| crystal | symmetry | method | result |
|---|---|---|---|
| K2CdSiO4 | Pca2_1, no. 29 | DFT (r2SCAN) | number of 3p electrons per potassium atom in filled states 6.0; VBM-referenced center of mass of the occupied K 3p partial DOS -12.03 eV; number of 4d electrons per cadmium atom in filled states 9.9; VBM-referenced center of mass of the occupied Cd 4d partial DOS -6.36 eV; number of 3p electrons per silicon atom in filled states 0.9; VBM-referenced center of mass of the occupied Si 3p partial DOS -3.15 eV |
| Y2Te | C2/m, no. 12 | r2SCAN+rVV10 | number of 4d electrons per yttrium atom in filled states 2.2; centre of gravity of the occupied Y 4d states with respect to the Fermi energy -1.78 eV; number of 5s electrons per tellurium atom in filled states 1.6; centre of gravity of the occupied Te 5s states with respect to the Fermi energy -12.59 eV; number of 5p electrons per tellurium atom in filled states 4.4; centre of gravity of the occupied Te 5p states with respect to the Fermi energy -4.35 eV |
| La3Re2O9 | P-1, no. 2 | DFT (r2SCAN) | number of 5d electrons per lanthanum atom in filled states 1.1; VBM-referenced center of mass of the occupied La 5d partial DOS -4.75 eV; number of 4f electrons per lanthanum atom in filled states 0.2; VBM-referenced center of mass of the occupied La 4f partial DOS -3.61 eV; number of 5d electrons per rhenium atom in filled states 4.5; VBM-referenced center of mass of the occupied Re 5d partial DOS -5.16 eV |
| BaSrGeSe4 | P2_1/m, no. 11 | r2SCAN+rVV10 | number of 5p electrons per barium atom in filled states 6.0; VBM-referenced center of mass of the occupied Ba 5p partial DOS -12.78 eV; number of 4s electrons per germanium atom in filled states 1.2; VBM-referenced center of mass of the occupied Ge 4s partial DOS -9.63 eV; number of 4p electrons per germanium atom in filled states 2.3; number of 4p electrons per selenium atom in filled states 4.9 |
| Cs3Fe2Cl9 | P63/mmc | r2SCAN+U+rVV10 | number of 5p electrons per cesium atom in filled states 6.0; VBM-referenced center of mass of the occupied Cs 5p partial DOS -5.82 eV; number of 3d electrons per iron atom in filled states 5.8; VBM-referenced center of mass of the occupied Fe 3d partial DOS -5.56 eV; number of 3p electrons per chlorine atom in filled states 5.6; VBM-referenced center of mass of the occupied Cl 3p partial DOS -1.38 eV |
| Ra2NCl | R-3m | r2SCAN+rVV10 | number of 2p electrons per nitrogen atom in filled states 4.8; VBM-referenced center of mass of the occupied N 2p partial DOS -0.59 eV; number of 3p electrons per chlorine atom in filled states 5.8; VBM-referenced center of mass of the occupied Cl 3p partial DOS -4.81 eV |
| CaLa2Rh4As3 | P-4m2, no. 115 | DFT (r2SCAN) | number of 4s electrons per arsenic atom in filled states 1.5; centre of gravity of the occupied As 4s states with respect to the Fermi energy -11.68 eV; number of 4p electrons per arsenic atom in filled states 3.7; centre of gravity of the occupied As 4p states with respect to the Fermi energy -3.91 eV |
| Bi3Se3S | P2_1/m, no. 11 | r2SCAN+rVV10 | number of 6s electrons per bismuth atom in filled states 2.0; centre of gravity of the occupied Bi 6s states with respect to the Fermi energy -11.38 eV; number of 6p electrons per bismuth atom in filled states 2.4; number of 4p electrons per selenium atom in filled states 4.5; centre of gravity of the occupied Se 4p states with respect to the Fermi energy -3.31 eV; number of 3p electrons per sulfur atom in filled states 4.6 |
| C11H17ClO3Pd | P-1 | r2SCAN+rVV10 | number of 2p electrons per oxygen atom in filled states 4.5; VBM-referenced center of mass of the occupied O 2p partial DOS -3.70 eV; number of 3p electrons per chlorine atom in filled states 5.5; VBM-referenced center of mass of the occupied Cl 3p partial DOS -2.61 eV |
| PdGa2 | Fm-3m, no. 225 | DFT (r2SCAN) | number of 4d electrons per palladium atom in filled states 9.2; centre of gravity of the occupied Pd 4d states with respect to the Fermi energy -3.93 eV; number of 4s electrons per gallium atom in filled states 1.1; centre of gravity of the occupied Ga 4s states with respect to the Fermi energy -6.54 eV; number of 4p electrons per gallium atom in filled states 1.9; centre of gravity of the occupied Ga 4p states with respect to the Fermi energy -3.57 eV |
| Bi3InS6 | P2_1/m, no. 11 | r2SCAN+rVV10 | number of 3p electrons per sulfur atom in filled states 4.6; VBM-referenced center of mass of the occupied S 3p partial DOS -2.80 eV |
| Zr5Co2Ni | I4/mcm | DFT (r2SCAN) | number of 4d electrons per zirconium atom in filled states 3.1; centre of gravity of the occupied Zr 4d states with respect to the Fermi energy -1.94 eV; number of 3d electrons per cobalt atom in filled states 7.9; centre of gravity of the occupied Co 3d states with respect to the Fermi energy -1.95 eV; number of 3d electrons per nickel atom in filled states 8.7; centre of gravity of the occupied Ni 3d states with respect to the Fermi energy -2.37 eV |
| Hf2TaGe6 | C222, no. 21 | DFT (r2SCAN) | number of 5d electrons per hafnium atom in filled states 3.3; centre of gravity of the occupied Hf 5d states with respect to the Fermi energy -2.61 eV; number of 5d electrons per tantalum atom in filled states 4.2; centre of gravity of the occupied Ta 5d states with respect to the Fermi energy -2.38 eV; number of 4s electrons per germanium atom in filled states 1.4; centre of gravity of the occupied Ge 4s states with respect to the Fermi energy -8.47 eV |
| C16H15FN2Pd | C2/c | r2SCAN+rVV10 | number of 2p electrons per nitrogen atom in filled states 3.5; VBM-referenced center of mass of the occupied N 2p partial DOS -5.73 eV; number of 1s electrons per hydrogen atom in filled states 0.7; VBM-referenced center of mass of the occupied H 1s partial DOS -6.38 eV; number of 4d electrons per palladium atom in filled states 8.7; VBM-referenced center of mass of the occupied Pd 4d partial DOS -1.49 eV |
| CaSnGe | Cmcm, no. 63 | DFT (r2SCAN) | number of 4p electrons per germanium atom in filled states 3.3; centre of gravity of the occupied Ge 4p states with respect to the Fermi energy -2.78 eV |
| Ca2LaZn | I4/mmm, no. 139 | DFT (r2SCAN) | number of 5d electrons per lanthanum atom in filled states 3.1; centre of gravity of the occupied La 5d states with respect to the Fermi energy -1.14 eV; number of 4f electrons per lanthanum atom in filled states 0.1; centre of gravity of the occupied La 4f states with respect to the Fermi energy -0.84 eV; number of 3d electrons per zinc atom in filled states 10; centre of gravity of the occupied Zn 3d states with respect to the Fermi energy -7.17 eV |
| Ba2MgGe2O7 | P-42_1m, no. 113 | DFT (r2SCAN) | number of 2p electrons per oxygen atom in filled states 5.2; VBM-referenced center of mass of the occupied O 2p partial DOS -1.42 eV |
| Ba2PuO3N | Immm | DFT (r2SCAN) | number of 5p electrons per barium atom in filled states 5.9; VBM-referenced center of mass of the occupied Ba 5p partial DOS -12.39 eV; number of 6d electrons per plutonium atom in filled states 1.6; VBM-referenced center of mass of the occupied Pu 6d partial DOS -3.58 eV; number of 5f electrons per plutonium atom in filled states 4.9; VBM-referenced center of mass of the occupied Pu 5f partial DOS -1.30 eV |
| Li4AlRuO6 | C2, no. 5 | DFT (r2SCAN) | number of 3p electrons per aluminum atom in filled states 0.6; VBM-referenced center of mass of the occupied Al 3p partial DOS -4.40 eV; number of 4d electrons per ruthenium atom in filled states 5.6; VBM-referenced center of mass of the occupied Ru 4d partial DOS -4.17 eV; number of 2p electrons per oxygen atom in filled states 5.1; VBM-referenced center of mass of the occupied O 2p partial DOS -2.86 eV |
| tin(II) phosphite | Cc, no. 9 | r2SCAN+rVV10 | number of 3p electrons per phosphorus atom in filled states 1.5; VBM-referenced center of mass of the occupied P 3p partial DOS -6.39 eV; number of 2p electrons per oxygen atom in filled states 5.0; VBM-referenced center of mass of the occupied O 2p partial DOS -3.98 eV |
| Sc2BiTe | Pbcm, no. 57 | r2SCAN+rVV10 | number of 5s electrons per tellurium atom in filled states 1.7; centre of gravity of the occupied Te 5s states with respect to the Fermi energy -12.59 eV; number of 5p electrons per tellurium atom in filled states 4.7; centre of gravity of the occupied Te 5p states with respect to the Fermi energy -4.28 eV |
| La2Pd3InGe4 | P-4m2, no. 115 | DFT (r2SCAN) | number of 5s electrons per indium atom in filled states 1.0; centre of gravity of the occupied In 5s states with respect to the Fermi energy -6.65 eV; number of 5p electrons per indium atom in filled states 2.0; centre of gravity of the occupied In 5p states with respect to the Fermi energy -4.14 eV; number of 4s electrons per germanium atom in filled states 1.4; centre of gravity of the occupied Ge 4s states with respect to the Fermi energy -8.78 eV |
| La3RuC4 | C2/m | DFT (r2SCAN) | number of 2p electrons per carbon atom in filled states 3.0; centre of gravity of the occupied C 2p states with respect to the Fermi energy -4.68 eV |
| TmScO2Te | P2_1/m, no. 11 | DFT (r2SCAN) | number of 5s electrons per tellurium atom in filled states 1.7; VBM-referenced center of mass of the occupied Te 5s partial DOS -10.82 eV; number of 5p electrons per tellurium atom in filled states 4.8; VBM-referenced center of mass of the occupied Te 5p partial DOS -2.23 eV |